Na2FeAlMo2O10 (space group P3m1) by r2SCAN+U => net magnetization 0.00 μB/atom
LiMgGaAlPbBi (space group P4/mmm) by DFT-r2SCAN => net magnetization 0.00 μB/atom
cubic Bi3GdO6 (space group Ia-3) by r2SCAN+rVV10 (remark: the magnetic order is undecided) => net magnetization 0.70 μB/atom
trigonal SnCuW2 (space group P3) by DFT-r2SCAN => net magnetization 0.00 μB/atom
orthorhombic CdSrI4 (space group Cmcm) by DFT-r2SCAN => net magnetization 0.00 μB/atom
orthorhombic CoF2 (space group Pbcn) by r2SCAN+U => net magnetization 0.00 μB/atom
triclinic Ta2CoO7 (space group P-1) by HSE06+D3 => net magnetization 0.00 μB/atom
rhombohedral Sn2CaSe4F2 (space group R-3m) by DFT-r2SCAN => net magnetization 0.00 μB/atom
trigonal AgNi3As3 (space group P3m1) by r2SCAN+rVV10 => net magnetization 0.00 μB/atom
monoclinic Sc2SbTe5 (space group P2/m) by r2SCAN+rVV10 => net magnetization 0.00 μB/atom
orthorhombic Zn3Ba3N4 (space group Pnna) by DFT-r2SCAN => net magnetization 0.00 μB/atom
hexagonal AlIn2FeO6 (space group P-6m2) by DFT-HSE06 => net magnetization 0.00 μB/atom
Cd3ZnTe4 (space group P-43m) by r2SCAN+rVV10 => net magnetization 0.00 μB/atom
monoclinic Bi2CaTeSe3 (space group Pm) by DFT-r2SCAN => net magnetization 0.00 μB/atom
orthorhombic NiBi6Ca5O12Cl6 (space group Amm2) by r2SCAN+rVV10 => net magnetization 0.00 μB/atom
FeSc2RuTe6 (space group Pc) by r2SCAN+rVV10 => net magnetization 0.00 μB/atom
monoclinic MoLu2O5 (space group P2/m) by DFT-r2SCAN => net magnetization 0.00 μB/atom
tetragonal Ni4Fe3 (space group I4/mmm) by DFT-r2SCAN => net magnetization 1.62 μB/atom
YFeN2 (space group C2/m) by DFT-r2SCAN => net magnetization 0.00 μB/atom
W5Si (space group P4/mmm) by DFT-r2SCAN => net magnetization 0.00 μB/atom
rock-salt MnN (space group Fm-3m) by DFT-r2SCAN => net magnetization 0.00 μB/atom
orthorhombic TaCd2N3 (space group Cmc21) by r2SCANh => net magnetization 0.00 μB/atom
CoTeO3 (space group R-3) by r2SCAN+U+rVV10 => net magnetization 0.00 μB/atom
monoclinic Zr2CuN3 (space group P2/c) by DFT-r2SCAN => net magnetization 0.00 μB/atom